Simulation summary

* Hf5ZrN3 (C2/m): DFT (r2SCAN) (remark: 51% if the elements aren't told apart) area fraction of the dominant facet family in the Wulff shape 25 %
* Zr5TaSi4 (P4/m, no. 83): DFT (r2SCAN) (remark: 29% if the elements aren't told apart) area fraction of the dominant facet family in the Wulff shape 22 %